HSE06 predicts that a platinum-on-zinc substitution (PtZn) in GaInO4Zn (space group R3m, No. 160) (ordered cell, defect charge +2, 2S = 2) (remark: its small supercell probably lowers the symmetry) has a distance from Pt to O (the nearest O) of 1.99 Å, a stretching force constant between Pt and O (the nearest O) of 11.5 eV/Å², a distance from Pt to O (the 2nd to 4th nearest O) of 2.01 Å, a stretching force constant between Pt and O (the 2nd to 4th nearest O) of 7.6 eV/Å², a distance from Pt to O (the 5th nearest O) of 2.04 Å and a stretching force constant between Pt and O (the 5th nearest O) of 9.7 eV/Å².

GGA-PBEsol predicts that Pt on In's site in bixbyite In2O3 (space group Ia-3) (S6-symmetric In site, charge +1) has a distance from Pt to O (the 6 nearest O) of 2.03 Å and a stretching force constant between Pt and O (the 6 nearest O) of 9.9 eV/Å².